Simulation summary

* Ni3Si (No. 221), atomic site-swapping disorder, S = 0.74, where S = 1 is full order and S = 0 a random alloy, magnetic moments started ferromagnetic: DFT-PBEsol smallest nearest-neighbour separation between silicon atoms 2.46 angstrom, minimum Si–Ni nearest-neighbor distance 2.25 angstrom, smallest nearest-neighbour separation between nickel atoms 2.37 angstrom